{"compound": "clean α-Al2O3(0001) slab", "system": "N atom (in C8H24N4Ta; bonded to 2 C and Ta; one of 2 alike) of reacted Ta(NMe2)5 (split into C8H24N4Ta (on Al and O) and C2H6N (on Al)), coverage = 0.73/nm2", "method": "PBEsol ΔSCF on r²SCAN+rVV10 geometries", "remark": "not checked against measurements; other products may be lower", "core-level N 1s binding-energy shift (relative to N bonded to 2 C and Ta in gaseous Ta(NMe2)5, the mean over its unlike such atoms) [eV]": 1.01}